crystal; system; functional; remark; core-level O 1s binding-energy shift (relative to its element's mean in the defect-free film) [eV]
amorphous InGaZnO4 of low density (4.75 g/cm³); "O atom (of a hydroxyl; neighbours Ga at 1.88 Å (which has 3 O), In at 2.21 Å (6 O); H at 0.964 Å; 0.96 Å from the defect) at an O vacancy holding two H (charge +2; as one H on metal and a hydroxyl; the missing O was bonded to 1 In, 1 Ga and 1 Zn; nearest metals Ga at 1.8 Å, In at 2.1 Å, Zn at 2.6 Å, Ga at 3.1 Å and Zn at 3.8 Å)"; HSE06 ΔSCF on r2SCAN geometries; "a learned potential made the glass; without the cell's charged background, about 0.2 eV higher per unit of positive charge"; 2.41